Simulation summary

[PBEsol] antifluorite Li2S in Fm-3m, (110) surface, 4.0 Å film: electron affinity = 1.79 eV
[r2SCAN] rocksalt YbAs (remark: doubtful): density of states within about 0.4 eV of the Fermi level = 5.059 states/eV per atom
[PBEsol] LaCu₂P₂ (lanthanum copper phosphide) in P3̄m1, (101̄1) face, 12.1 Å thick film: density of states within about 0.2 eV of the Fermi level = 0.667 states/eV per atom
[PBEsol] Pt-Cu-Al compound PtCuAl in P3̄m1, (112̄0) face, 8.5 Å thick film: density of states within about 0.2 eV of the Fermi level = 0.352 states/eV per atom
[r2SCAN] Pb₆Se₅ (lead selenide) in C2/m, (0 1 0) face, 12.6 Å thick film: ionization energy = 4.42 eV
[optB88-vdW] Ta₂Ni₄AlGe₅ (tantalum nickel aluminum germanide) in I4/mmm (remark: doubtful: it includes the strain energy of another functional's geometry): energy of formation = 0.01 eV/atom
[r2SCAN+rVV10] Ta₂VO₆ (tantalum vanadium oxide) in C2/m: largest spin moment on one atom = 2.351 μB
[rev-vdW-DF2] InAu2Sb in P4/mmm, (110) surface, 5.6 Å film: work function = 4.57 eV
[optB88-vdW] Ti2MoNi in P4/mmm (remark: doubtful: it includes the strain energy of another functional's geometry): energy of formation = -0.31 eV/atom
[SevenNet-l3i5 (machine-learned potential)] HfAsP in P4/nmm: energy of formation = -0.87 eV/atom
[PBEsol] stannite Cu2HgGeS4 in I-42m: theoretical gap between filled and empty levels = 0.000 eV
[r2SCAN] A15 Nb₃In, rhenium on the indium site, site fraction 1/8 (remark: doubtful): substitution energy = -0.95 eV
[LDA] Co2NiCuAl4 in Amm2: density of states within about 0.4 eV of the Fermi level = 0.501 states/eV per atom
[HSE06] BaOsTeO₆ in P312, neutral barium self-interstitial, 27-atom host supercell, chemical potentials taken from the elemental phases (remark: doubtful: it includes the strain energy of another functional's geometry): defect formation energy = -1.42 eV
[r2SCAN] HfRh₆Ge₃P in P6̄m2, neutral rhodium vacancy (11-fold site), periodic cell with 33 atoms: mean outward shift of the defect site's first shell of neighbours = -0.090 Å, largest shift of a host atom = 0.371 Å
[vdW-DF-cx] Rh7In3 in C2/m, (100) surface, 13.7 Å film (remark: doubtful: it includes the strain energy of another functional's geometry): surface energy = 1.88 J/m2
[r2SCAN+rVV10] CdI2-type HfTe₂, ruthenium on the hafnium site, site fraction 1/9: lattice constant a = 3.909 Å, lattice constant c = 6.770 Å, mean distance from the doped site to its 6 nearest neighbours = 2.758 Å, change in volume per atom = -3.102 %
[r2SCAN] TiWO₄ (titanium tungsten oxide) in C2/m: density = 6.631 g/cm³, mean distance to the nearest neighbour = 1.890 Å, lattice constant a = 12.44 Å, lattice constant b = 3.944 Å, lattice constant c = 6.417 Å, β of the conventional cell = 109.8 °
[PET-OMAD-S (machine-learned potential)] Ta-W-Mo compound TaW₂Mo in Fm3̄m: longitudinal speed of sound in a polycrystal = 4.807 km/s, transverse speed of sound in a polycrystal = 2.383 km/s, elastic Debye temperature = 316.0 K
[HSE06] Pb3CdS2Se2 in R-3m, (11-20) surface, 10.4 Å film: theoretical smallest direct gap = 1.226 eV
[PBEsol+D3] Mg3Zn4O7 in Imm2, Ca substituting for Mg (site 2 of 2), 1 in 6 (remark: doubtful: it includes the strain energy of another functional's geometry): substitution energy = -0.38 eV
[HISS] Zr-Au-Zn compound Zr₃Au₂Zn₄ in C2/m, (0 0 1) face, 7.0 Å thick film: density of states within about 0.2 eV of the Fermi level = 0.493 states/eV per atom
[HSE06] TiTe₄ (titanium telluride) in P4/mcc: volume = 29.4 Å³/atom
[r2SCAN] La₄Sn₂O (lanthanum tin oxide) in P2₁/m, neutral oxygen vacancy, 28-atom host supercell, chemical potentials taken from the elemental phases: defect formation energy = 6.23 eV